{"formula": "W₇N", "sg": "I4/mmm", "xc": "r2SCAN", "computed Eg [eV]": 0.0}
{"formula": "Be₂ZnSe₂S", "sg": "Imm2", "case": "temperature: 300", "xc": "r2SCAN", "κL along c at room temperature (r2SCAN-BTE) [W m-1 K-1]": 22.90}
{"formula": "CrNbO4", "sg": "P2/c", "xc": "r2SCAN+U", "remark": "without LO-TO splitting", "highest optical phonon frequency at Γ [cm^-1]": 803}
{"formula": "MgLiNa₂B₆C₆", "sg": "R3", "xc": "linear response in r2SCAN", "λe-ph": 0.91}
{"formula": "LiTaIrGa", "sg": "F-43m", "case": "carriers: electrons", "xc": "PBEsol, with HSE06's band energies", "electron mobility μe along the most favorable axis, from full electron–phonon matrix elements [cm2/V·s]": 310, "product of the electron mobility and the 3/2 power of the relative DOS effective mass [cm2/V·s]": 270, "electron momentum relaxation time [fs]": 78, "absolute value of the Seebeck coefficient S at n = 10¹⁸ cm⁻³ (n-type, same model) [μV/K]": 440, "acoustic-mode share of the resistance to electron transport, to the nearest 5 percent [%]": 0.00, "HSE06 electron DOS effective mass [m₀]": 0.90}
{"formula": "AlAsO₄", "sg": "I4₁md", "case": "temperature: 300, grain: 20, mass of: As, mass: 27.0", "xc": "Boltzmann equation in r2SCAN, with As's mass set to 27", "orientation-averaged phonon thermal conductivity at room temperature from the Boltzmann transport equation using r²SCAN and a modified mass for one element [W m-1 K-1]": 39.34, "r2SCAN Boltzmann-transport lattice thermal conductivity κl along the best-conducting direction at room temperature after mass substitution on one element [W m-1 K-1]": 46.91, "smallest principal component of the lattice thermal conductivity tensor at room temperature from the Boltzmann transport equation with r²SCAN and a modified mass for one element [W m-1 K-1]": 35.55, "ratio of κph along the most conductive direction to that along the least conductive at room temperature with one element assigned a different mass (Boltzmann transport, r²SCAN meta-GGA)": 1.32, "direction-averaged κL at room temperature without isotope scattering (r2SCAN phonon BTE, modified atomic mass for one element) [W m-1 K-1]": 39.41, "mean phonon Γ/ω at room temperature (r2SCAN BTE, atomic mass of one species altered) [%]": 0.73}
{"formula": "Ir₂TiMg", "sg": "Fm3̄m", "xc": "r2SCAN", "D_calc [g/cm3]": 13.02, "cohesive energy per atom [eV per atom]": 6.02}
{"formula": "Ge₅S₆", "sg": "C2/m", "xc": "HSE06", "computed Eg [eV]": 1.4}
{"formula": "LaAgTi2O6", "sg": "R32", "case": "(01-18) surface", "xc": "r2SCAN", "E_surf [J m⁻²]": 1.1}
{"formula": "Ga₂NaKSb₈ (0 1 1) surface", "sg": "Pmn2₁", "xc": "r2SCAN+rVV10", "remark": "perhaps lowered by a distortion", "E_surf [J m⁻²]": 0.6}
{"formula": "Co3TiO8", "sg": "Immm", "case": "(010) surface", "xc": "r2SCAN", "E_surf [J m⁻²]": 0.8}
{"formula": "Al₂Ir₂OsGe₅", "sg": "I4/mmm", "xc": "r2SCAN", "total magnetic moment per atom [μB/atom]": 0.0}
{"formula": "Li2Rh3Al5", "sg": "I4/m", "xc": "PBEsol", "E_f [eV per atom]": -0.8}
{"formula": "Zn₂Ir", "sg": "Cmcm", "xc": "r2SCAN+rVV10", "average volume per atom [Å3/atom]": 13}
{"formula": "NaCu2VO4", "sg": "I-42m", "case": "temperature: 600, bands: hse06, carriers: holes, doping: 19", "xc": "strained cells' levels (r2SCAN, without spin-orbit coupling)", "hole deformation potential [eV]": 1.4}
{"formula": "AlMgB₄", "sg": "Cmmm", "xc": "r2SCAN", "E_f [eV per atom]": -0.1}
{"formula": "Ga₈Rh", "sg": "I4/mcm", "xc": "r2SCAN", "average volume per atom [Å3/atom]": 17}
{"formula": "ScB₃", "sg": "P6/mmm", "xc": "r2SCAN", "average volume per atom [Å3/atom]": 11}
{"formula": "HfInN₂", "sg": "R3̄m", "xc": "r2SCAN", "average volume per atom [Å3/atom]": 13}
{"formula": "Au₄ZnHg₃Ag₄O₁₆", "sg": "P4̄", "xc": "r2SCAN+rVV10", "total magnetic moment per atom [μB/atom]": 0.0}
{"formula": "GaInSe₃", "sg": "Cmc2₁", "case": "bands: hse06, direction: fastest, kelvin: 300, field: 100, length: 50, height: 0.8", "xc": "ensemble Monte Carlo (on r2SCAN's valleys corrected by HSE06, with an input set by hand)", "remark": "with an input chosen by hand", "electron v_avg from x = 0 to 50 nm under an applied field of 100 kV/cm [10⁷ cm/s]": 1.89, "longitudinal electron mobility (∥ E, Monte Carlo) [cm2/V·s]": 520}
{"formula": "Rb2Ra5Pd2Te2", "sg": "P-3m1", "xc": "r2SCAN+rVV10", "shear modulus [GPa]": 4, "Young's modulus E [GPa]": 10}
{"formula": "MgTi2N3", "sg": "Immm", "xc": "r2SCAN, from the optical spectrum", "ωp,intra [eV]": 4.56}
{"formula": "Cr₅Ho₁₃Sb₆O₄₂", "sg": "C2/m", "xc": "r2SCAN+U", "remark": "4f moments left out; the magnetic order is undecided", "largest site-resolved magnetic moment [μB]": 2.45, "magnetization [T]": 0.22, "E(lowest non-FM order) − E(FM) [meV per magnetic atom]": 0.0}